First-principles data

Crystal & System & Functional & Remark & Result \\
\hline
bare, unpassivated NiSi(010) (space group No. 62, Pnma setting, b shortest) & surface Ni atom (bonded to 4 Si, and to Cl of the adsorbate; 0.2 Å above the adsorbate-free surface's top heavy atom; one of 2 alike) beside intact adsorbed SiCl4, at a coverage of 0.89/nm² & RPBE ΔSCF on r2SCAN+rVV10 geometries & its lab check passed, but had no case like this; the thin slab distorts; the surface is metastable, as it has a lower form; its calibration, in a metal, may not carry over; at best metastable, as a reacted form is lower & Ni 2p3/2 binding energy (referenced to the Fermi level, calibrated to one measured line) 852.83 eV \\
polar orthorhombic (Pca21) ZrO2 with Gd on 6.25% of the cation sites, Si on 3.12% of the cation sites and compensating vacancies on 1.56% of the O sites & stress-free, one quasi-random Zr29Gd2SiO63 cell & r2SCAN+rVV10 & not checked against measurements & a lattice parameter 5.274 Å; cell length b 5.084 Å; unit-cell parameter c 5.109 Å \\
*MoOCl$_3$ → *MoOCl$_2$ + *Cl over Mo(111) & - & harmonic transition-state theory on optB88-vdW//rev-vdW-DF2 & the same calculation in rev-vdW-DF2 missed its lab check on barriers; it probably has a faster way to split; no saddle, as the path falls straight to the products; a reactant or product has no intact minimum; further bonds break past the saddle & log10 of the reverse rate constant in s⁻¹ at 300 °C, per site at unit coverages 3.6 \\
P-doped 2H-MoSe$_2$ (P63/mmc) with 2.08% of Se sites substituted (6.7×10²⁰ cm⁻³) & bulk layered structure, periodically repeated neutral impurities, r2SCAN+rVV10 lattice of the pure host, spin-orbit coupling not included & LAK on r2SCAN+rVV10 geometries & not checked against measurements & ΔE$_V$ on doping (host-core aligned) 0.126 eV; retained spectral weight at the valence band maximum (VBM) 87 %; phosphorus character of the valence band edge 5.4 %; conduction-band shift ΔE$_c$ relative to the undoped crystal, aligned at the host cores 0.033 eV; conduction-band-edge spectral weight after doping 98 %; P character at the bottom of the conduction band 0.2 % \\
clean ruthenium (0001) surface & (cyclopentadienyl)tris(dimethylamido)hafnium adsorbed on a full inhibitor layer of 3-hexyne (bound by hexyne → C6H9* + ½ H2; 3.2 per nm²), less one molecule per cell,, in-plane cell area 1.57 nm² & optB88-vdW//r2SCAN+rVV10 & not checked against measurements & E$_{ads}$ of the molecule (negative = bound) -0.93 eV \\
Ca-doped polar orthorhombic Hf$_{0.5}$Zr$_{0.5}$O$_2$ (Pca2₁) with Ca on 3.12% of cation sites and charge-compensating vacancies on 1.56% of O sites & Zr$_{16}$Hf$_{15}$CaO$_{63}$ SQS (one configuration), (001) film strained biaxially by +1%, collective polarization reversal, anions crossing the cation planes, Pbcm-mediated & HSE06 on r2SCAN+rVV10 geometries & - & theoretical electronic band gap (at the transition state) 4.77 eV \\
the aqueous cleavage of the Si-N bond of Si(NHSiH3)3-NH2 (a cluster model of silicon nitride) by H3PO4 with H3O⁺ & 3 further explicit waters, etchant at 1 mol/L, its parts already together, associative path & PBE0-D3(BJ)/SMD//B3LYP-D4 & this method missed its lab check & complexation free energy at 25 °C (reactant complex minus separated reactants) -25.4 kJ mol⁻¹; ΔG for forming the first intermediate, an adduct, from the separate reactants at 25 °C -31.3 kJ mol⁻¹; TS2 free energy referenced to the free reactants (H-transfer step, T = 25 °C) -35.1 kJ mol⁻¹; ΔG(IM2) relative to isolated reactants (adduct, T = 25 °C) -54.4 kJ mol⁻¹; ΔG(separated reactants → Si-N cleavage TS3) at 25 °C -36.8 kJ mol⁻¹; product-complex free energy at 25 °C, referenced to the free reactants -97.7 kJ mol⁻¹ \\
amorphous Si3N4 with 4.3 NH2 and 4.3 NH per nm² & WCl5 adsorbed on a full inhibitor layer of acetylacetone (enol) (bound by Hacac + NH2* → C5H7O2* + NH3; 3.4 per nm²), less one molecule per cell,, 1.16 nm² cell & transition-state theory on HSE06-D3(BJ)//r2SCAN+rVV10 & not checked against measurements; one patch of a glass that a learned potential made; the slab has a lower form; with estimated vibrations & Arrhenius E$_a$ for molecular desorption at 400 °C 1.65 eV; base-10 logarithm of the rate constant for desorption of the intact molecule in s⁻¹ at 250 °C 3.1; base-10 logarithm of the rate constant for desorption of the intact molecule in s⁻¹ at 400 °C 6.6; base-10 logarithm of the rate constant for desorption of the intact molecule in s⁻¹ at 550 °C 8.9 \\